InCa<sub>2</sub>RbBr<sub>6</sub> [P2<sub>1</sub>/m] | r2SCAN+rVV10 | volume 32.0 Å³ per atom